First-principles data

## MgPd3P2 (C2/m), (311) surface
r2SCAN results
E_vac − EF: 4.83 eV

## CuGe2P3 (Cc), (010) surface
r2SCAN results
E_vac − EF: 4.89 eV